When a Na monomer on Fe(100) is calculated with RPBE, the shortest interatomic distance to Fe at the equilibrium adsorption site (lowest in energy) is 3.18 Å, the vertical distance above the outermost atom of the clean surface, at the minimum-energy site is 2.56 Å, the Bader charge at the lowest-energy site is 0.70 e and the absolute Hirshfeld spin moment of the adatom at its most stable site is 0.06 μB.